Computed values

compound  space group  system  theory  remark  result
monoclinic HfO2  P21/c  interstitial H next to interstitial H, net spin 1 μB at charge +1 and 0 μB at charge 0, in a metastable form at charge 0  HISS  one charge is never the lowest (negative U)  mass-weighted displacement ΔQ between the charge states (+1/0) 2.36 amu^½ Å; largest displacement of an atom between the charge states (+1/0) 0.13 Å
Fe + Cu system (two neutral atoms in free space)  -  lowest of the calculated electronic states  scalar-relativistic r2SCAN  -  highest occupied orbital energy (0.25 Å apart) -6.60 eV; highest occupied orbital energy (0.3 Å apart) -4.46 eV; highest occupied orbital energy (0.35 Å apart) -3.97 eV; highest occupied orbital energy (0.4 Å apart) -5.74 eV; highest occupied orbital energy (0.45 Å apart) -5.02 eV; highest occupied orbital energy (0.5 Å apart) -4.68 eV